Formula & System & Theory & Remark & Result \\
\hline
aq. Cl$_{2}$ oxidation of In(OH)$_{2}$(H$_{2}$O)-AsH$_{2}$ (In-As bond, InAs cluster model) & 3 further explicit waters, etchant at 1 mol/L, multistep oxidation & ωB97M-V/C-PCM//B3LYP-D4 & this method missed its lab check; no saddle was found, so a constrained structure stands in for it; includes the metal's uptake of water; the metal may hold too few waters & free energy of the second transition state (formation of the As–O bond) relative to the isolated reactants at 25 °C -253.6 kJ mol⁻¹; ΔG‡ for In-As bond cleavage via TS3 measured from the separated reactants at 25 °C -252.7 kJ mol⁻¹ \\
hydrolytic Si–N scission mediated by aqueous H$_{3}$PO$_{4}$ in a Si(NHSiH$_{3}$)(NH$_{2}$)$_{2}$-NH$_{2}$ cluster representing silicon nitride & 3 further explicit waters, etchant at 1 mol/L, associative path & ωB97M-V/C-PCM//B3LYP-D4 & this method missed its lab check & TS2 free energy vs. free reactants (2 H transfers, 25 °C) 8.1 kJ mol⁻¹; Gibbs free energy of the second intermediate (adduct) relative to the separated reactants at 25 °C -45.9 kJ mol⁻¹; Gibbs energy of the third reaction intermediate (adduct) minus the summed Gibbs energies of the individual reactants at 25 °C -41.3 kJ mol⁻¹ \\
low-k organosilicate cluster model Si(CH$_{3}$)$_{2}$O(SiH$_{2}$O) (ring), Si-O bond of Si(CH$_{3}$)$_{2}$-O, aqueous cleavage by H$_{3}$PO$_{4}$ & 3 further explicit waters, etchant at 1 mol/L, associative path & ωB97M-V/SMD//B3LYP-D4 & this method missed its lab check; in ωB97M-V/SMD it lies below a neighboring minimum, so is no barrier from that side & TS2 free energy vs. free reactants (2 H transfers, 25 °C) 41.1 kJ mol⁻¹ \\
aqueous cleavage of the Si-O bond of Si(OH)2-O in the ring Si(OH)2O(SiH2O)3 (a cluster model of SiO2) by two HF & 3 further explicit waters, etchant at 1 mol/L, its parts already together, associative path & r²SCAN-D4/SMD//B3LYP-D4 & this method missed its lab check; in ωB97M-V/SMD it lies below a neighboring minimum, so is no barrier from that side & relative free energy of the second transition structure (H transfer) at 25 °C, with the sum of the isolated reactants set to zero 22.5 kJ mol⁻¹ \\
the aqueous cleavage of the Si-O bond of Si(CF3)(OH)2-OSiH3 (a cluster model of a low-k film or a silane's monolayer) by H3PO4 & 3 further explicit waters, etchant at 1 mol/L, associative path & ωB97M-V/C-PCM//B3LYP-D4 & this method missed its lab check; in ωB97M-V/SMD it lies below a neighboring minimum, so is no barrier from that side & relative free energy of the second transition structure (H transfer) at 25 °C, with the sum of the isolated reactants set to zero 44.1 kJ mol⁻¹ \\
the aqueous cleavage of the Si-N bond of Si(NH2)(OH)2-NHSiH3 (a cluster model of silicon nitride) by water (helped by NH3) & 3 further explicit waters, etchant at 1 mol/L, associative path & ωB97M-V/SMD//B3LYP-D4 & this method missed its lab check; in ωB97M-V/SMD it lies below a neighboring minimum, so is no barrier from that side & relative free energy of the second transition structure (H transfer) at 25 °C, with the sum of the isolated reactants set to zero 15.1 kJ mol⁻¹; relative free energy ΔG of the Si–N bond-breaking transition state TS5 at 25 °C (separated reactants taken as zero) 19.9 kJ mol⁻¹ \\
aqueous reaction of HF with Si(NH$_{2}$)$_{2}$(OH)–NHSiH$_{3}$ (a molecular model of silicon nitride) to cleave the Si–N linkage & 2 further explicit waters, etchant at 1 mol/L, associative path & PBE0-D3(BJ)/SMD//B3LYP-D4 & this method missed its lab check; in ωB97M-V/SMD it lies below a neighboring minimum, so is no barrier from that side & relative free energy of the second transition structure (H transfer) at 25 °C, with the sum of the isolated reactants set to zero -6.5 kJ mol⁻¹; free energy of the third activated complex (H transfer) relative to the sum of the individual reactant free energies at 25 °C -13.9 kJ mol⁻¹; free energy of the fifth transition state (hydrogen transfer) with respect to the isolated reactants at 25 °C -19.6 kJ mol⁻¹ \\
aq. Br$_{2}$ oxidation of In(OH)$_{2}$(H$_{2}$O)-SbH$_{2}$ (In-Sb bond, InSb cluster model) & 3 further explicit waters, etchant at 1 mol/L, multistep oxidation & ωB97M-V/SMD//B3LYP-D4 & this method missed its lab check; no saddle was found, so a constrained structure stands in for it; in ωB97M-V/SMD it lies below a neighboring minimum, so is no barrier from that side; includes the metal's uptake of water; the metal may hold too few waters & free energy of the second transition state (formation of the Sb–O bond) relative to the isolated reactants at 25 °C -191.9 kJ mol⁻¹ \\